Calculated properties

* chd adsorbed on Rh(111) precovered with 1.9 acac per nm², 1.57 nm² cell, acac: acetylacetonate, chd: 1,3-cyclohexadiene: RPBE//rev-vdW-DF2 (remark: the same calculation in rev-vdW-DF2 missed its lab check on clean surfaces; the clean surface's cell may differ in width) adsorption energy relative to that on the clean surface (positive = destabilized) 0.91 eV
* Ni(CH2CHCH2)Cp adsorbed on Al/Ni-terminated NiAl(110) precovered with 0.6 Ni(Cp) per nm², lateral cell area: 1.64 nm²: r2SCAN+rVV10//rev-vdW-DF2 (remark: the same calculation in rev-vdW-DF2 missed its lab check on clean surfaces; the clean surface's cell may differ in width) adsorption energy relative to that on the clean surface (positive = destabilized) -0.11 eV
* Ru(CO)3 adsorbed on Ru(0001) precovered with 12.6 O per nm², 1.59 nm² cell: r2SCAN+rVV10//rev-vdW-DF2 (remark: the same calculation in rev-vdW-DF2 missed its lab check on clean surfaces; the clean surface's cell may differ in width; it binds differently on the clean surface) adsorption energy relative to that on the clean surface (positive = destabilized) 1.77 eV
* MoO2(acac)2 adsorbed on Mo(110) precovered with 24.0 B per nm², 1.75 nm² cell, acac: acetylacetonate: optB88-vdW//rev-vdW-DF2 (remark: the same calculation in rev-vdW-DF2 missed its lab check on clean surfaces; a ligand has nearly left the adsorbed molecule; an adsorbed state may be short-lived; the search may have missed a lower arrangement of the layer; it binds differently on the clean surface) adsorption energy relative to that on the clean surface (positive = destabilized) 2.80 eV
* Ir(MeCp)(chd) adsorbed on Ir(111) precovered with 3.7 NH per nm², 1.61 nm² cell, chd: 1,3-cyclohexadiene: r2SCAN+rVV10//rev-vdW-DF2 (remark: the same calculation in rev-vdW-DF2 missed its lab check on clean surfaces; the search may have missed a lower arrangement of the layer; it binds differently on the clean surface) adsorption energy relative to that on the clean surface (positive = destabilized) 0.39 eV
* Al(CH3)3 adsorbed on Al-terminated θ-CuAl2(001) precovered with 2.2 hfac per nm², 1.83 nm² cell, hfac: hexafluoroacetylacetonate: rev-vdW-DF2 (remark: this method missed its lab check on clean surfaces; the layer rearranges into a lower form than its reference; the search may have missed a lower arrangement of the layer; the clean surface's cell may differ in width; it binds differently on the clean surface) adsorption energy relative to that on the clean surface (positive = destabilized) 0.39 eV
* Mo(CO)6 adsorbed on the Cl-precovered (2.4 nm⁻²), Si-terminated (112) surface of tetragonal MoSi2, 1.65 nm² surface supercell: rev-vdW-DF2 (remark: this method missed its lab check on clean surfaces; an adsorbed state may be short-lived; it binds differently on the clean surface) adsorption energy relative to that on the clean surface (positive = destabilized) 0.03 eV
* adsorbed Al(C2H5)3 on the aluminum-terminated (100) surface of RuAl already bearing 4.7 C2H5 per square nanometer, lateral cell area: 1.07 nm²: RPBE//rev-vdW-DF2 (remark: the same calculation in rev-vdW-DF2 missed its lab check on clean surfaces; it binds differently on the clean surface) adsorption energy relative to that on the clean surface (positive = destabilized) 0.82 eV
* Si3H8 adsorbed on Ru/Si-terminated CsCl-type RuSi(110) precovered with 1.2 dmbd per nm², 1.7 nm² cell, dmbd: 2,3-dimethylbutadiene: optB88-vdW//rev-vdW-DF2 (remark: the same calculation in rev-vdW-DF2 missed its lab check on clean surfaces; an adsorbate has partly split; it may split as it lands; the clean surface's cell may differ in width) adsorption energy relative to that on the clean surface (positive = destabilized) 0.19 eV
* Si2H6 adsorbed on Si-terminated NiSi2(111) precovered with 3.3 acac per nm², 1.54 nm² cell, acac: acetylacetonate: rev-vdW-DF2 (remark: this method missed its lab check on clean surfaces; the clean surface's cell may differ in width) adsorption energy relative to that on the clean surface (positive = destabilized) 0.06 eV
* Ir(CH2CHCH2)3 on the Al/Ir-terminated (110) surface of IrAl at an initial CH2CHCH2 coverage of 2.8 nm⁻², lateral cell area: 1.79 nm²: RPBE//rev-vdW-DF2 (remark: the same calculation in rev-vdW-DF2 missed its lab check on clean surfaces; it binds differently on the clean surface) adsorption energy relative to that on the clean surface (positive = destabilized) -0.02 eV